1. cubic monocalcium silicate perovskite (Pm-3m), -4.5% axial strain along [001] at fixed cross-section: DD-RSH-CAM calculated minimum direct band gap 9.268 eV
2. CsLaCdSe<sub>3</sub> (Cmcm): HSE06 calculated minimum direct band gap 3.087 eV
3. Sr<sub>2</sub>SnI<sub>6</sub> (R-3m), under 1 GPa: rev-vdW-DF2 calculated minimum direct band gap 2.003 eV
4. ZnO (R3m), -2% biaxial strain in the (10-10) plane: mBJ calculated minimum direct band gap 2.546 eV; vs experiment: unstrained ZnO (P63mc): band gap 3.2 eV (bulk)
5. C<sub>6</sub>H<sub>12</sub>Se<sub>2</sub> (P-1): r²SCAN calculated minimum direct band gap 2.113 eV
6. Ag<sub>4</sub>TeO<sub>4</sub>S (P2<sub>1</sub>3), under 10 GPa: mBJ calculated minimum direct band gap 2.019 eV
7. Sn2SeTe (Cm), -0.5% uniaxial strain along [100]: B3LYP calculated minimum direct band gap 1.643 eV
8. CdHfN<sub>2</sub> (I4<sub>1</sub>/amd): HSE06 calculated minimum direct band gap 2.774 eV, median ħω of optical transitions 6.266 eV
9. Hg<sub>3</sub>Zn<sub>3</sub>S<sub>2</sub>Se<sub>4</sub> (P3m1): HSE06 calculated minimum direct band gap 0.718 eV
10. LaLuAl2O6 (R32): HSE06@PBE calculated minimum direct band gap 7.105 eV
11. Cd<sub>2</sub>Hg<sub>3</sub>S<sub>2</sub>Se<sub>3</sub> (Cm), -2.4% (100) biaxial strain: HSE06 calculated minimum direct band gap 0.604 eV
12. strontium nitride iodide (R-3m): mBJ calculated minimum direct band gap 2.729 eV